rev-vdW-DF2//r2SCAN+rVV10 predicts that the reaction O-H* + Ta(OEt)5 → O-Ta(OEt)4* + EtOH (first ligand exchange) on α-cristobalite SiO2(101) surface with 4.9 single silanol groups/nm² (calculated in a cell of 1.63 square nanometers) (remark: not checked against measurements) has an E(pre-reaction complex) − E(surface) − E(gas-phase reactant) of -1.51 eV, an energy of the separated products relative to the separated reactants of -0.82 eV, a ΔE from infinitely separated reactants to infinitely separated products for the best of the sites tested of -1.28 eV, an energy of reaction with all products still adsorbed, relative to the isolated reactants of -1.89 eV and a volatile by-product desorption energy of 1.08 eV.
r2SCAN+rVV10 on rev-vdW-DF2 geometries predicts that an ordered monolayer of the phosphonic acid C12H24F3O3P (R-PO(OH)2 → RPO3H* + H*, R = 12,12,12-trifluorododecyl, H* on a surface anion) on pristine (10-10) face of AlN (2.59 molecules per square nanometre, with 2 in the computational cell) (remark: not checked against measurements; protons moved, so the layer isn't quite the equation's product) has an average reaction energy per adsorbate (uncoated surface and gas as reference, negative = favourable) of -7.66 eV.
r2SCAN molecular dynamics predicts that the recoil ejection of F from the surface of hydroxylated monoclinic HfO2(001), with 7.6 bridging OH per nm², then modified (OH replaced by F: 0.9 per nm²) (one trajectory with 9.518 eV imparted along the outward normal to F lying 0.60 Å below the uppermost atom and held to the surface by 2 F-Hf bonds, 1.06 nm² surface cell at 0 K) (remark: the fragment may still share charge with the slab where its flight was stopped) has a spin moment inside the atomic spheres of the fluorine at 5.58 fs of 0.00 μB, a spin moment inside the atomic spheres of the fluorine at 11.61 fs of 0.00 μB, a spin moment inside the atomic spheres of the fluorine at 17.13 fs of 0.00 μB, a spin moment inside the atomic spheres of the fluorine at 24.39 fs of 0.00 μB, a spin moment inside the atomic spheres of the fluorine at 32.31 fs of 0.00 μB and a spin moment inside the atomic spheres of the fluorine at 39.35 fs of 0.00 μB.
PBEsol on rescaled r2SCAN geometries gives the Ag-P pair (Ag on Cu's site and P on Cu's site) in copper (Cu) (Fm-3m) (4.38 Å pair in a 108-site cell, parent sites 4.37 Å apart, 2 host atoms common to both first shells) (remark: the same calculation in r2SCAN missed its lab check on indium's pairs in Cu and Ag) a binding energy E_b (positive values indicate an attractive interaction) of 0.003 eV.
PBEsol + non-self-consistent spin-orbit coupling on rescaled r2SCAN geometries gives a free-standing 1.05 nm diameter [100] nanowire of Al3Hf (I4/mmm) (D0_22, 20-atom repeat unit (Al15Hf5), T = 300 K, axial transport) (remark: not checked against measurements; partly reconstructed from the ideal cut) a G_ball of 6.19 G₀, a G_ballistic/A of 0.554 ×10¹⁵ S/m², a ballistic conductance per unit area normalised by its bulk value of 1.08 and a ratio of electrical conductivity to that of the bulk for a common constant relaxation time of 0.685.
r²SCAN gives nitrogen incorporated on the oxygen sublattice neighboring silver incorporated on the zinc sublattice in wurtzite zinc monoxide (P63mc) (charge +2, C1 but nearly Cs symmetry, local vibrational mode: the only one, mainly a stretch of O-N) (remark: its lab check passed, but had no case like this) a mode frequency (harmonic) of 1333 1/cm, a localised-mode wavenumber in the harmonic approximation for ¹⁵N rather than ¹⁴N on the defect's N site of 1309 1/cm and a harmonic wavenumber after ¹⁶O → ¹⁸O isotopic substitution of one oxygen atom 1.27 Å from the defect's nitrogen of 1299 1/cm.
ωB97M-V/SMD//B3LYP-D4 predicts that the aqueous cleavage of the Si-Ge bond of SiH-Ge at a corner of a ten-atom cage cut from silicon and capped with H, as on a (111) face, with Si elsewhere (a cluster model of SiGe) by F⁻ (microsolvated by 3 extra waters, 1 mol/L etchant, associative route) (remark: this method missed its lab check) has a product complex (PC) electronic energy relative to infinitely separated reactants of -50.3 kJ/mol.
ωB97M-V//r2SCAN+rVV10 gives the etch step *Y + *OH + HCl(g) + H2O(g) → *Y-Cl + H2O(g) + H2O(g) (HCl turning OH into H2O, with H2O as the proton's relay) on hydroxylated bixbyite Y2O3(111), with 3.1 bridging OH per nm² (simulation cell with a 1.94 nm² cross-section parallel to the surface) (remark: not checked against measurements) a total adsorption energy of both molecules before reaction, negative if bound of -0.97 eV, a net reaction energy including product desorption, relative to the separated reactants of -1.11 eV, an energy of the adsorbed products relative to the separated reactants, before desorption of -2.71 eV and a desorption energy (E_des) of both product molecules of 1.60 eV.